Simulation summary

cubic strontium titanate (Pm-3m), neutral Ti on the Sr site, periodic cell with 40 atoms / PBEsol / avg. 1NN radial relaxation around the defect (+ outward, − inward): -0.056 Å / maximum host-atom displacement Δr_max: 0.056 Å
L12 hafnium trialuminide(111) surface, thickness t = 11.7 Å / PBEsol / work function φ: 4.46 eV
TiNiGe2(100) surface (Pmn21), thickness t = 7.7 Å / PBEsol / E_surf: 1.31 J m-2
ordered Sn0.5Ge0.5S0.5Se0.5, nanosheet / PBE (remark: doubtful) / electron affinity χ: 3.37 eV
SrCaSbI(110) surface (P4/mmm), thickness t = 16.5 Å / PBEsol / electron affinity χ: 3.25 eV
rocksalt strontium oxide / r2SCAN / computed largest energy gap near the Fermi level: 3.750 eV / computed energy of the lowest unoccupied state relative to the highest occupied state: 3.750 eV; vs lab value: band gap = 5.7 eV
ZrPI, neutral Zr vacancy in a sheet, periodic cell with 36 atoms / PBE0@PBE (remark: doubtful) / computed largest energy gap near the Fermi level: 1.367 eV
ZrTe2 (zirconium ditelluride) (P-3m1), nanosheet, 2-layer stack / PBE+rVV10L / computed band gap: 0.00 eV